Calculated properties

the Bethe-Salpeter equation (on r2SCAN's bands) predicts that Bi12 O24 Pt1 Ru1 Y2 (R3̄) (gap: HSE06) has a binding energy of the lowest singlet exciton by the Bethe-Salpeter equation of 0.394 eV.

the Bethe-Salpeter equation (on r2SCAN's bands) predicts that F9 O6 Rb5 Ti4 (Cm) has a binding energy of the lowest singlet exciton by the Bethe-Salpeter equation of 1.330 eV, a height of the first bright exciton above the lowest singlet of 192 meV, a separation of the lowest singlet from the first that isn't dark of 159 meV, a total oscillator strength of the first bright exciton of 0.33 per nm³ and a best-polarised oscillator strength of the first bright exciton of 1.0 per nm³.

the Bethe-Salpeter equation (on r2SCAN's bands) gives Rb3Mg3CH3Br8 (Ama2) (gap: HSE06) a binding energy of the lowest singlet exciton by the Bethe-Salpeter equation of 0.553 eV, a height of the first bright exciton above the lowest singlet of 0.000 meV, a separation of the lowest singlet from the first that isn't dark of 0.000 meV, a total oscillator strength of the first bright exciton of 0.22 per nm³ and a best-polarised oscillator strength of the first bright exciton of 0.6 per nm³.

the Bethe-Salpeter equation (on r2SCAN's bands) predicts that Al1 Br7 Te1 (Pc) has a binding energy of the lowest singlet exciton by the Bethe-Salpeter equation of 1.070 eV, a height of the first bright exciton above the lowest singlet of 185 meV, a separation of the lowest singlet from the first that isn't dark of 1 meV, a total oscillator strength of the first bright exciton of 0.43 per nm³, a best-polarised oscillator strength of the first bright exciton of 1.3 per nm³ and a height of the lowest singlet exciton above the lowest triplet of 520.8 meV.

the Bethe-Salpeter equation (on r2SCAN's bands) gives MgTe6O13 (R-3) (gap: HSE06) a binding energy of the lowest singlet exciton by the Bethe-Salpeter equation of 0.513 eV, a height of the first bright exciton above the lowest singlet of 40 meV, a separation of the lowest singlet from the first that isn't dark of 40 meV, a total oscillator strength of the first bright exciton of 2.61 per nm³, a best-polarised oscillator strength of the first bright exciton of 3.9 per nm³ and a height of the lowest singlet exciton above the lowest triplet of 264.4 meV.

the Bethe-Salpeter equation (on r2SCAN's bands) predicts that orthorhombic BeSiN2 (Pna21) (gap: G0W0) has a binding energy of the lowest singlet exciton by the Bethe-Salpeter equation of 0.341 eV, a separation of the lowest singlet from the first that isn't dark of 4 meV and a height of the lowest singlet exciton above the lowest triplet of 27.6 meV.

the Bethe-Salpeter equation (on r2SCAN's bands) predicts that NaAlO2 (Cm) (gap: HSE06) has a binding energy of the lowest singlet exciton by the Bethe-Salpeter equation of 0.847 eV, a height of the first bright exciton above the lowest singlet of 626 meV, a separation of the lowest singlet from the first that isn't dark of 0.000 meV and a height of the lowest singlet exciton above the lowest triplet of 142.8 meV.